Calculated properties

B-type scandium oxide [C2/m], La_{Sc} center (site 3 of 3), site fraction 1/12 by r2SCAN → unit-cell parameter a 13.32 Å, cell parameter along the b axis 3.249 Å, unit-cell edge length c 8.123 Å, mean distance between the dopant and its 6 nearest neighbours 2.383 Å, ΔV/V (per-atom volumes) 4.415 %